Computed values

Compound & Space group & Method & Result \\
\hline
rubidium arsenide (Rb$_{3}$As) & Fm$\bar{3}$m & DFT (PBEsol) & formation energy per atom -0.23 eV per atom \\
cobalt indium antimonide CoInSb & F$\bar{4}$3m & PBEsol+DMFT & maximum long-time d-shell magnetic moment in the paramagnetic phase 0.172 μ_B; maximum instantaneous local moment of a d shell 1.347 μ_B; QP mass enhancement 1.331 \\
beryllium zinc oxide BeZn$_{5}$O$_{6}$ & P31m & DFT (PBEsol) & hole eff. mass (directional harmonic avg.) 0.685 m0; G$_{Hill}$ 50.71 GPa; Young's modulus E in the Hill approximation 137.1 GPa; frequency of the highest optical mode at Γ in the computed cell 698.9 cm⁻¹; mixing energy relative to BeO and ZnO in the P63mc structure 24.59 meV per atom; Poisson's ratio from the Hill-averaged bulk and shear moduli 0.351 \\
ScHf3Ti2 & Amm2 & DFT (r2SCAN) & formation energy per atom 0.03 eV per atom \\
Sr-Mg-Ag-In compound SrMgAg$_{2}$In$_{2}$ & P$\bar{3}$m1 & SG4 & formation energy per atom -0.27 eV per atom \\
zirconium molybdenum germanide ZrMo$_{5}$Ge$_{2}$ & P$\bar{4}$m2 & MS-B86bl & formation energy per atom -0.23 eV per atom \\
chalcopyrite silver gallium selenide & - & PBEsol on HSE06 bands + SOC & one-third of the trace of the electron mobility tensor at 300 K 967.3 cm²/(V s); μ$_{n}$ (⊥ c, T = 300 K) 938.4 cm²/(V s); c-axis electron mobility μ$_{n}$ (300 K) 1025 cm²/(V s); μ$_{p}$ at 300 K (isotropic average) 93.19 cm²/(V s); μ$_{h}$,ab (300 K) 75.11 cm²/(V s); 300 K hole mobility along the crystallographic c axis 129.3 cm²/(V s) \\
PbSn & Pmna & DFT (r2SCAN) & mean density of states in a window of roughly ±0.2 eV centred on E$_{F}$ 0.174 states/eV per atom \\